DFT results

## In2AlGaSe4 (space group P1)
WC results
remark: doubtful: it includes the strain energy of another functional's geometry
energy of mixing from InAlSe2 and InGaSe2 in the P-1 structure: 0.851 meV/atom